First-principles data

NaLaMgTeO6 [P2_1], V_{O} center / the study of a defect in HSE06 (with r2SCAN's lattice and size correction) / distance of the anion vacancy's deepest level from a band edge, by HSE06 2.08 eV
Li10Mg3Zn7N10 [P-4m2], V_{N} center / the study of a defect in HSE06 (with r2SCAN's lattice and size correction) / distance of the anion vacancy's deepest level from a band edge, by HSE06 0.34 eV